Computed values

* Li$_5$HF$_4$ in R$\bar{3}$m: TASK mean electron mass 0.67 electron masses
* Ga$_4$AlSb$_5$ in I$\bar{4}$: DFT (PBEsol) mean electron mass 0.02 electron masses
* Zn$_2$InNO$_2$ in Cmc2$_1$: DFT (PBEsol) (remark: doubtful: the gap is so narrow that the bands may be inverted) mean electron mass 0.05 electron masses
* Li5InO4 in P2/m: r2SCAN meta-GGA mean electron mass 0.55 electron masses
* BiSb3S2Te4 in R3m: r²SCAN+D3(BJ)-ATM mean electron mass 0.16 electron masses
* Na$_2$PdO$_2$ in Cmc2$_1$: r2SCAN meta-GGA (remark: doubtful) mean electron mass 1.44 electron masses
* MgZn$_7$S$_2$O$_6$ in P3m1: DFT (PBEsol) mean electron mass 0.18 electron masses
* SrCuBiS$_3$ in Cmcm: r2SCAN meta-GGA (remark: doubtful) mean electron mass 0.41 electron masses